Computed values

[r2SCAN + Kubo-Greenwood on PBEsol geometries] Al2Pt (Fm-3m), random distribution of Pt on the Al sublattice, 9% of Al sites, equivalent to 5.8 per 100 total lattice sites, no thermal vibrations, isotropic average (remark: spin-orbit coupling, which is left out, would probably raise it): residual resistivity ρ_0 = 31.8 μΩ-cm, specific residual resistivity of the defects ρ_0/c = 5.5 μΩ cm per % of sites
[HSE06] Si2CN4 (Aea2), W on C's site (remark: spin-orbit coupling matters here, and is left out; less sure for a partly filled d or f shell; a charge may not be stable; the carriers may be the host's own; the host's gap may be too narrow): trap level E_t − E_v (−3/−4) = 5.68 eV, trap depth E_c − E_t (−3/−4) = 0.10 eV
[DD-PBE0 on HSE06 geometries] monoclinic ZrO2 (P21/c), Cl on O's site next to interstitial H, charge -1, spin 1/2, on the O site with 3 Zr at a mean 2.09 Å, about C1 symmetry, nucleus: Zr with 7 O at 2.05 to 2.28 Å, 3.17 Å from the atom with the most spin (remark: not checked against measurements): ⁹¹Zr quadrupole coupling constant C_Q = -8.99 MHz
[r2SCAN+rVV10] low-cristobalite SiO2(101) (single-silanol coverage: 4.9 nm⁻²), band of the symmetric Al-C stretch of CH3 bonded to Al (mixed with the rock of CH3 bonded to Al; the higher in wavenumber of 2 such; one mode per cell) at the reacting site after the step O-SiMe3* + Al2Me6 → O-Al2Me5* + SiMe4 (earlier: SiMe3(NMe2) binds at O-H and loses NMe2 as HNMe2), A_cell = 1.6 nm² (remark: not checked against measurements; the product may have lower forms): surface-normal component of the infrared intensity per cell = 3.0 km/mol
[r2SCAN] TaN (P-62m), Be diffusion via vacancies, replacing tantalum, with a tantalum-site vacancy as its partner (remark: not checked against measurements; may not be converged with the cell's size): E_b(solute–vacancy), with E_b > 0 for attraction = 0.43 eV
[harmonic transition-state theory on optB88-vdW//rev-vdW-DF2] reaction Al(iPr-amd)(CH3)2* → Al(iPr-amd)(CH3)* + CH3* on Al-terminated Ni2Al3(10-11), iPr-amd: N,N'-diisopropylacetamidinate (remark: the same calculation in rev-vdW-DF2 missed its lab check on barriers; the barrier may be too low, as DFT didn't follow the whole path; the barrier may be far too high, as the path may not begin at the reactant's lowest pose): log10 of the rate constant of the forward reaction in s⁻¹ at 200 °C = 5.7, log10 of the rate constant of the forward reaction in s⁻¹ at 300 °C = 7.2, log10 of the rate constant of the forward reaction in s⁻¹ at 400 °C = 8.2, log10(k_rev/s⁻¹) at 300 °C, per site at unit coverages = -1.2, log10 of the reactive sticking coefficient at 300 °C = 0.0
[RPBE//rev-vdW-DF2] reaction Al(CH3)3* → Al(CH3)2* + CH3* on Al-terminated γ-TiAl(110) precovered with 3.7 CH3CH(CH3)O per nm², lateral cell area: 1.37 nm² (remark: the layer rearranges into a higher form than its reference, and a lower one may exist; the search may have missed a lower arrangement of the layer; the barrier may be far too high, as the top wasn't joined to the reactant; no saddle, as the path falls straight to the products): proposed-path E_max relative to infinitely separated product adsorbates = 1.48 eV, E_max of the proposed path vs. gas-phase reactant = 1.95 eV
[r2SCAN+rVV10] Si(001)-(2×1):H at an in-plane strain of −1.5%, reaction H* + H* → H2(g) (recombinative desorption; both atoms leave one Si atom) with both atoms from the first of two neighbouring top atoms that aren't dimerised (SiH-H and SiH-H), lateral cell area of 2.29 nm² (remark: not checked against measurements; includes a rearrangement after desorption): desorption energy of the gas-phase product = -0.23 eV
[RPBE//r2SCAN+rVV10] bulk ZnF2 (P42/mnm), etch reaction ZnF2(s) + 2 N2H4(g) → ZnF2(N2H4)2(g) (remark: only r2SCAN+rVV10 has a lab check's verdict): overall reaction energy per atom removed = -0.03 eV
[HISS] interstitial H in amorphous Ga-Zn oxide (Ga:Zn = 2:1), 168-atom sample no. 8, Fermi level at the conduction band minimum, against ½H2 (remark: a learned potential made the glass; not checked against measurements; includes a lasting rearrangement of the glass): lowest formation energy over all sites for a hydroxyl next to two trapped electrons at charge -1 = -0.45 eV
[HISS] Ga substituting for As near the interface of Al2O3 on In0.5Ga0.5As(110), 0.7 Å into the In0.5Ga0.5As from interface 1, the upper (110) face of In0.5Ga0.5As against Al2O3, at a site bonded to 1 Al + 2 Ga + 1 In, Fermi level at the VBM of In0.5Ga0.5As, against α-Ga and grey As (remark: one site in one model; includes a wider rearrangement of the stack; a hybrid's energy for a metal is a doubtful reference; not checked against measurements): formation energy for a defect charge of +1 = 0.02 eV
[HSE06] ordered In0.5Al0.5P (P-4m2), Na atom occupying an In lattice site: ZPL (e⁻ capture at q = -1) = 1.41 eV, lattice relaxation energy for electron capture by the -1 charge state = 0.20 eV, avg. phonon energy (e⁻ capture at q = -1) = 35 meV, HR factor S, lower limit (e⁻ capture, charge state -1) = 5.6, classical CC-diagram barrier to nonradiative electron trapping by a defect of charge -1 = 1.88 eV, photoluminescence peak energy for radiative recombination of a conduction-band electron with the defect in charge state -1 = 1.21 eV
[ωB97M-V/SMD//B3LYP-D4] the first intermediate in the aqueous cleavage of the Si-N bond of SiF3-N(SiH3)2 (a cluster model of silicon nitride) by H3PO4, 6 further explicit waters, etchant at 1 mol/L, associative path; at this point: adduct: Wiberg bond index of the Si–N bond to the leaving group = 0.74, central Si atomic charge (IAO) = 1.95 e, leaving N atom charge (IAO) = -1.33 e, new-bond Si–O Wiberg index = 0.61
[LDA on PBEsol geometries] Ir (Fm-3m), randomly placed Ru atoms on Ir sites, 25.0 per 100 lattice sites: N(E_F) = 0.90 states/(eV atom)
[HISS] V_O+H near the SiO2/Si0.75Ge0.25(001) interface, with the Si0.75Ge0.25 strained to Si, 5.6 Å into the a-SiO2 from interface 1 (remark: one site in one model; not checked against measurements): H binding energy at fixed charge state q = 0 (free-atom reference, positive = bound) = 2.02 eV, E_b vs. free H atom (E_F = E_V of Si0.75Ge0.25, positive when bound) = 2.64 eV, H binding energy E_b (free-atom reference, positive if bound, E_F at Si0.75Ge0.25 midgap) = 2.05 eV, BE w.r.t. free H atom (positive = bound, E_F at Si0.75Ge0.25 CB edge) = 2.02 eV
[harmonic transition-state theory on r2SCAN+rVV10//rev-vdW-DF2] reaction IrCl(CO)3* + Si* → Ir(CO)3* + SiCl* on Si-terminated IrSi(011) (axes b < a < c) precovered with 7.6 Si per nm², lateral cell area: 1.57 nm² (remark: the same calculation in rev-vdW-DF2 missed its lab check on clean surfaces' barriers; an adsorbed state may be short-lived; it may split as it lands; the path may rise further; only an estimate, as no saddle converged; may be too fast, as any rise to the separated fragments isn't counted): 200 °C forward rate constant per site at unit coverages, log10(k/s⁻¹) = 2.1, 300 °C forward rate constant per site at unit coverages, log10(k/s⁻¹) = 4.0, 400 °C forward rate constant per site at unit coverages, log10(k/s⁻¹) = 5.3
[r2SCAN+rVV10] β-Si3N4(0001) at a coverage of 6.0 F nm⁻² plus 6.0 NH nm⁻², etch step (*N)2(*NH)SiF + Cl(g) → (*N)2SiClF + *NH• (Cl• breaking the Si-N back bond (to *NH), from the Si side), A = 1.50 nm² per surface cell (remark: the saddle covers only a later part of the step; the saddle may be that of another motion): Si-Cl separation at the saddle point (bond formed in the reaction) = 2.08 Å, Si-N separation at the saddle point (bond broken in the reaction) = 3.26 Å, lower-bound estimate of the imaginary harmonic frequency at the transition state = 829 1/cm
[HSE06 on r2SCAN geometries] amorphous In-Ga oxide (In:Ga = 1:1), O atom (bonded to 2 In and 1 Ga; 3.45 Å from the defect) at an O vacancy (charge +2; the missing O was bonded to 3 Ga; nearest metals Ga at 2.2 Å, Ga at 2.2 Å, Ga at 2.8 Å, Ga at 2.9 Å and Ga at 3.5 Å) (remark: such values missed their lab check; a learned potential made the glass): NQCC C_Q for ¹⁷O = 6.42 MHz
[DD-PBE0 on HSE06 geometries] HfZrO4 (Pc), Y on Zr's site, polar orthorhombic phase, Hf and Zr in alternate (001) planes, charge 0, spin 1/2, about C1 symmetry, nucleus: Hf with 7 O at 2.09 to 2.24 Å, 2.11 Å from the atom with the most spin (remark: a lower, rearranged state exists; the isotropic part lacks core polarization): ¹⁷⁷Hf isotropic hyperfine parameter a_iso = -17.9 MHz, axial part (A∥ − A_iso)/2 of the ¹⁷⁷Hf hyperfine tensor = -0.58 MHz
[transition-state theory on r2SCAN+rVV10] I-terminated Ge(100)-(2×1) (one I per dimer atom), etch step (*Ge)2(*GeI)GeI + HI(g) → (*Ge)2GeI2 + *GeHI (HI breaking the Ge-Ge dimer bond), 1.28 nm² slab model (remark: this method missed its lab check on barriers): log10 of the elementary-step rate per free surface site in s⁻¹ from the gas at p = 1 Torr and T = 25 °C = -33.2, log10 of the elementary-step rate per free surface site in s⁻¹ from the gas at p = 1 Torr and T = 250 °C = -17.7, log10 of the elementary-step rate per free surface site in s⁻¹ from the gas at p = 1 Torr and T = 600 °C = -9.3, log₁₀[k(25 °C)/s⁻¹] for reaction from the adsorbed complex = -26.9, log₁₀[k(250 °C)/s⁻¹] for reaction from the adsorbed complex = -10.2
[LAK on r2SCAN geometries] amorphous oxide of Ga and Zn in the atomic ratio 1:5, Zn atom (bonded to 4 O; 2.42 Å from the defect) at interstitial H (charge -1; as a hydroxyl; nearest metals Zn at 2.4 Å, Zn at 2.4 Å, Zn at 2.5 Å, Ga at 2.6 Å and Zn at 2.8 Å) (remark: such values missed their lab check; a learned potential made the glass; metals trap two of the electrons, and in HSE06 such forms are almost never as stable as charge +1): ⁶⁷Zn NMR quadrupolar coupling parameter C_Q = 19.4 MHz
[r2SCAN] substitutional Al at the Ni site of the Si-terminated NiSi2(111)/Ti-terminated TiN(111) coincident-site heterointerface, interfacial solute density of one atom per 0.88 nm², 7:12 surface cells in coincidence at 10.9°, TiN side strained by -2.8% and -2.8% (remark: not checked against measurements; an idealized interface, with no sites tried inside the TiN): E_seg at the most stable segregation site, relative to a substitutional site in bulk NiSi2 (negative if bound) = -1.07 eV
[r2SCAN-D4/SMD//B3LYP-D4 with no outer waters] aqueous conversion of [Cu(NH2OH)3(H2O)3]²⁺ (octahedral, doublet, ligand bound by 1 O on N and 2 amine N, protonated at O on N ×2 and amine N) to [Cu(NH2OH)3(H2O)2]²⁺ (square pyramidal, doublet, ligand bound by 1 O on N and 2 amine N, protonated at O on N ×2 and amine N), balanced by liquid water; ligand, in any protonation state: hydroxylamine (remark: not checked against measurements): standard Gibbs energy change (ΔG°, 25 °C) = 3.2 kJ/mol
[r2SCAN] rhombohedral LaAlO3 (R-3c), Cr migration by the interstitial mechanism, path: the lowest for long-range travel, charge +2 (remark: rough, as the host's stress is far from linear; a rival form or path lies close; the supercell may bias an open shell's anisotropy; not checked against measurements): diffusion barrier at -1.5% volume change under isotropic (hydrostatic) strain = 2.136 eV, diffusion barrier at +1.5% volume change under isotropic (hydrostatic) strain = 1.944 eV, activation energy for migration under +2% biaxial strain in the (001) plane = 1.533 eV
[optB88-vdW//rev-vdW-DF2] reaction AlCl* + H* → Al* + HCl* on Al/Cu-terminated η2-CuAl(001) (axes b < c < a) (remark: the same calculation in rev-vdW-DF2 missed its lab check): E_TS − E_IS, with the reactants adsorbed separately as the initial state = 1.92 eV
[PBEsol on HSE06 geometries] rutile TiO2 (P42/mnm), Al on Ti's site next to Ga on Ti's site, charge -1, spin 1/2, about C1 symmetry, nucleus: Al with 6 O at 1.86 to 1.96 Å, part of the defect, 1.96 Å from the atom with the most spin (remark: this charge is never the stable one): aluminum-27 nuclear quadrupole coupling eQV_zz/h = -3.30 MHz, Voronoi atomic spin population ρ = -0.004 electrons
[HISS] Al-for-Ga substitution near the interface of pseudomorphic Al0.25Ga0.75N on GaN(0001), in GaN, 4.2 Å from interface 2 (GaN (000-1), N face, against Al0.25Ga0.75N), 4 N neighbours (remark: one site in one model; shallow levels aren't counted): charge state with the lowest formation energy at every Fermi level in the GaN gap = 0.00 e
[ωB97M-V/SMD//B3LYP-D4] first activated complex formed as HF splits the hafnium–oxygen bond of Hf(OH)3-OHf(OH)3 (a cluster mimicking HfO2) in aqueous solution, 4 further explicit waters, etchant at 1 mol/L, a path on which the metal first binds the new group; at this point: Hf-F forms: Wiberg bond index of the Hf–O bond to the leaving group = 0.51, central Hf atomic charge (IAO) = 1.81 e, leaving O atom charge (IAO) = -0.81 e, Wiberg bond index (WBI) for the incipient Hf–F bond = 0.06
[r2SCAN on HSE06 geometries] m-HfO2, Li–Sr defect pair (Li_i–Sr_Hf), charge 0, spin 1/2, about C1 symmetry, nucleus: Hf with 7 O at 2.02 to 2.70 Å and 1 Li at 2.57 Å, 2.7 Å from the atom with the most spin (remark: this charge is never the stable one): Voronoi atomic spin population ρ = -0.012 electrons
[r2SCAN] H_i near the HfO2/SiO2/Si0.5Ge0.5(001) interface (Si0.5Ge0.5 strained to Si), 1.3 Å into the amorphous SiO2 from interface 1, the upper (001) face of Si0.5Ge0.5 against SiO2, bonded to 1 Si at charge +1, bonded to 1 Si at charge -1, Fermi level at the VBM of Si0.5Ge0.5, against H2 molecules (remark: one site in one model; not checked against measurements): formation energy for a defect charge of -1 = 0.51 eV
[rev-vdW-DF2] SiH3 adsorbed on Ru/Si-terminated CsCl-type RuSi(110) precovered with 8.2 Si per nm², 0.97 nm² cell (remark: this method missed its lab check on clean surfaces; a pose with a barely broken bond is lower; an adsorbed state may be short-lived): reaction energy of formation from gaseous SiH4 and gaseous H2 = -0.71 eV, ΔE_ads relative to the clean surface (positive = weaker adsorption) = 0.63 eV
[HSE06] HfSiO4 (I41/amd), Al on Si's site next to Y on Hf's site, charge -1, spin 1/2, about Cs symmetry, nucleus: Hf with 8 O at 2.02 to 2.30 Å, 4.47 Å from the atom with the most spin (remark: the isotropic part lacks core polarization): ¹⁷⁷Hf principal hyperfine coupling constant (smallest in magnitude) = -1.39 MHz, principal component of A(¹⁷⁷Hf) with the second-largest magnitude = -1.46 MHz, largest-magnitude principal value of the ¹⁷⁷Hf hyperfine tensor = -1.57 MHz